Calculated properties

BeCd4S5 (I-4); r2SCAN; lowest optical phonon at the zone centre (negative if imaginary): 62.96 cm⁻¹; mean electronic relative permittivity: 5.454; long-wavelength refractive index (mean over directions): 2.336; birefringence (extraordinary less ordinary index): 0.008
Ti3C2V (P63/mmc); HSE06; computed band gap: 0.0 eV
ordered CaGaAlSe3.5S0.5 (#6); PBEsol; formation energy: -1.0 eV/atom
ordered Mg0.5Hg0.5O (#166), ε_[0001] = +2.4%, uniaxial; rev-vdW-DF2; volume: 14 Å³/atom
BaBe2P2 (#139); r2SCAN; hole mass (harmonic mean over directions): 0.224 m_e
HfSiW (#62); PET-OMat-S (machine-learned potential); volume: 17 Å³/atom
NaLi2F3 (Immm); r²SCAN+SOC; volume: 10 Å³/atom
NbWSSe3 (P3m1), -1.6% biaxial strain in the (0001) plane; GFN1-xTB (tight binding) (remark: doubtful: it relaxed to a cell whose proportions differ from the given one's by over 8%); computed band gap: 0.0 eV
Mg5S2Se2Te (R3m); r2SCAN; lowest optical phonon at the zone centre (negative if imaginary): 33.42 cm⁻¹
KHF (C2/m); AFQMC; cohesive energy: 3.283 eV/atom
CsNa2NbO4 (#121); PBEsol; volume: 18 Å³/atom
MnPd5 (#65); r2SCAN; lattice constant a: 3.888 Å; lattice constant b: 11.78 Å; lattice constant c: 3.899 Å; density: 10.92 g/cm³; mean distance to the nearest neighbour: 2.744 Å
Cd2MgS3 (#164); WC; volume: 19 Å³/atom
B3Rh2 (#194); PET-OMat-S (machine-learned potential); elastic constant C44: 110.7 GPa; Poisson's ratio (Hill average): 0.361; longitudinal speed of sound in a polycrystal: 6.614 km/s; transverse speed of sound in a polycrystal: 3.085 km/s; elastic Debye temperature: 484.4 K
Al3As2BP2 (#25); GFN1-xTB (tight binding); elastic Debye temperature: 370.9 K
BBaS3 (#1); AM05; electron effective mass: 1.26 m_e